| formula | symmetry | system | theory | remark | result |
|---|---|---|---|---|---|
| Sc2Os5B4 | Pbam | r2SCAN structure, axes c < a < b | r2SCAN + Boltzmann transport with a constant mean free path | this method missed its lab check; so anisotropic that a polycrystal's value can lie far from the mean | ordinary weak-field Hall coefficient at 295 K (negative if electron-like) (field along a) 10.9 ×10⁻¹⁰ m³/C; ordinary weak-field Hall coefficient at 295 K (negative if electron-like) (field along b) -32.0 ×10⁻¹⁰ m³/C; ordinary weak-field Hall coefficient at 295 K (negative if electron-like) (field along c) -12.2 ×10⁻¹⁰ m³/C; ordinary weak-field Hall coefficient at 295 K (negative if electron-like) (averaged over directions) -11.1 ×10⁻¹⁰ m³/C |
| IrTe2 | P-3m1 | - | r2SCAN + Boltzmann transport with electron-phonon scattering | this method missed its lab check on Hall coefficients for a constant mean free path; without dispersion, so weakly bound layers or chains may lie too far apart | ordinary weak-field Hall coefficient at 295 K (negative if electron-like) (field along a) -0.459 ×10⁻¹⁰ m³/C; ordinary weak-field Hall coefficient at 295 K (negative if electron-like) (field along c) -1.82 ×10⁻¹⁰ m³/C; ordinary weak-field Hall coefficient at 295 K (negative if electron-like) (averaged over directions) -0.912 ×10⁻¹⁰ m³/C; phonon-limited Hall mobility at 295 K (from the means over directions) 1.9 cm²/(V s) |
| GeIrLa | I4_1md, no. 109 | r2SCAN-optimized geometry | PBEsol + Boltzmann transport with a constant mean free path | the same calculation in r2SCAN missed its lab check | ordinary weak-field Hall coefficient at 295 K (negative if electron-like) (field along a) 2.14 ×10⁻¹⁰ m³/C; ordinary weak-field Hall coefficient at 295 K (negative if electron-like) (field along c) -6.42 ×10⁻¹⁰ m³/C; ordinary weak-field Hall coefficient at 295 K (negative if electron-like) (averaged over directions) -0.717 ×10⁻¹⁰ m³/C |
| GaPdSc | Pnma, no. 62 | structure optimized with r2SCAN, axes chosen so that c > a > b | r2SCAN+SOC + Boltzmann transport with a constant mean free path | the same calculation in r2SCAN missed its lab check; a component's sign depends on the scattering that is assumed; so anisotropic that a polycrystal's value can lie far from the mean | ordinary weak-field Hall coefficient at 295 K (negative if electron-like) (field along a) 3.86 ×10⁻¹⁰ m³/C; ordinary weak-field Hall coefficient at 295 K (negative if electron-like) (field along b) -0.336 ×10⁻¹⁰ m³/C; ordinary weak-field Hall coefficient at 295 K (negative if electron-like) (field along c) -0.684 ×10⁻¹⁰ m³/C; ordinary weak-field Hall coefficient at 295 K (negative if electron-like) (averaged over directions) 0.945 ×10⁻¹⁰ m³/C |
| Ta2Se8I | I422 | r2SCAN structure | r2SCAN+SOC + Boltzmann transport with a constant mean free path | the same calculation in r2SCAN missed its lab check; without dispersion, so weakly bound layers or chains may lie too far apart; the mean Hall coefficient's sign depends on the scattering that is assumed; may not be converged; so anisotropic that a polycrystal's value can lie far from the mean; numerically unsure, as it hardly conducts in one direction | ordinary weak-field Hall coefficient at 295 K (negative if electron-like) (field along a) 54.2 ×10⁻¹⁰ m³/C; ordinary weak-field Hall coefficient at 295 K (negative if electron-like) (field along c) 156 ×10⁻¹⁰ m³/C; ordinary weak-field Hall coefficient at 295 K (negative if electron-like) (averaged over directions) 88.2 ×10⁻¹⁰ m³/C |
| YNiGa2 | Cmcm | r2SCAN structure, axes a < c < b | LAK + Boltzmann transport with a constant mean free path | the same calculation in r2SCAN missed its lab check; so anisotropic that a polycrystal's value can lie far from the mean | ordinary weak-field Hall coefficient at 295 K (negative if electron-like) (field along a) 0.179 ×10⁻¹⁰ m³/C; ordinary weak-field Hall coefficient at 295 K (negative if electron-like) (field along b) 4.44 ×10⁻¹⁰ m³/C; ordinary weak-field Hall coefficient at 295 K (negative if electron-like) (field along c) 2.71 ×10⁻¹⁰ m³/C; ordinary weak-field Hall coefficient at 295 K (negative if electron-like) (averaged over directions) 2.44 ×10⁻¹⁰ m³/C |
| NbPS | Immm | r2SCAN structure, axes a < b < c | HSE06 + Boltzmann transport with a constant relaxation time | the same calculation in r2SCAN missed its lab check on Hall coefficients for a constant mean free path; so anisotropic that a polycrystal's value can lie far from the mean | ordinary weak-field Hall coefficient at 295 K (negative if electron-like) (field along a) 1.21 ×10⁻¹⁰ m³/C; ordinary weak-field Hall coefficient at 295 K (negative if electron-like) (field along b) -10.7 ×10⁻¹⁰ m³/C; ordinary weak-field Hall coefficient at 295 K (negative if electron-like) (field along c) -4.04 ×10⁻¹⁰ m³/C; ordinary weak-field Hall coefficient at 295 K (negative if electron-like) (averaged over directions) -4.50 ×10⁻¹⁰ m³/C |
| AsIrLa | I4_1md, no. 109 | r2SCAN-optimized geometry | r2SCAN+SOC + Boltzmann transport with a constant mean free path | the same calculation in r2SCAN missed its lab check; a component's sign depends on the scattering that is assumed | ordinary weak-field Hall coefficient at 295 K (negative if electron-like) (field along a) 3.87 ×10⁻¹⁰ m³/C; ordinary weak-field Hall coefficient at 295 K (negative if electron-like) (field along c) -0.143 ×10⁻¹⁰ m³/C; ordinary weak-field Hall coefficient at 295 K (negative if electron-like) (averaged over directions) 2.53 ×10⁻¹⁰ m³/C |